DFT results

| Compound | Symmetry | System | Method | Remark | Highest zone-center phonon [cm⁻¹] |
|---|---|---|---|---|---|
| Cd1 Hg4 Mg2 S7 | R3m, rhombohedral | under biaxial strain of +1.5% in the (0001) plane | HSE06 | without LO-TO splitting | 378 |
| Mg1 S1 Se1 Zn1 | P-4m2, tetragonal | under biaxial strain of +2% in the (001) plane | r²SCAN+D4 | without LO-TO splitting | 375 |
| Ge1 In2 Ni3 | P6/mmm, hexagonal | under biaxial strain of -2.4% in the (11-20) plane, other dimensions fixed | PBEsol | without LO-TO splitting | 338 |
| Cd4Zn3S5Te2 | R3m | - | Stillinger-Weber (force field) | without LO-TO splitting | 431 |